formula & space group & system & observed & functional & remark & result \\
\hline
L12 TiAl3 & Pm-3m & - & - & r2SCAN & - & average volume per atom 15.5 Å³ per atom \\
CuBaH3 & Pm-3m & - & - & PET-OMat-S (machine-learned potential) & - & ΔH_f -0.28 eV/atom \\
Ni2GeSi & Pmm2 & +2.4% uniaxial strain along [100] & - & PBE & - & density of states within about 0.2 eV of the Fermi energy 0.320 states/eV per atom; average electron speed at the Fermi level 5.673 10⁵ m/s; energy relative to the unstrained structure 1.074 meV per atom; uniaxial tensile stress (negative in compression) 1.157 GPa \\
BN & - & sheet, -2.4% uniaxial strain along a shortest lattice vector & - & HSEsol & - & E_vac − E_CBM 0.91 eV \\
Pb3SnSeTe3 & P4/mmm & - & - & GFN1-xTB (tight binding) & - & compression modulus 98 GPa \\
WMoS2Se2 & - & 2D sheet & - & PBEsol & - & m_h* (harmonic average over directions) 0.514 m_e \\
delta-MoN & P63mc, hexagonal & - & a = 5.725, c = 5.608 Å (hexagonal, N superlattice); MoN (hexagonal): density 9.18 g/cm³ (theoretical density) & PBE & - & lattice parameter a 5.743 Å; c lattice constant 5.659 Å; crystallographic density D_x 9.036 g/cm3; average nearest-neighbour interatomic distance 2.146 Å \\
Sr2InMnO5F & Pmmm, orthorhombic & - & - & HSEsol & not the ground state & largest atomic spin magnetic moment 2.600 μ_B \\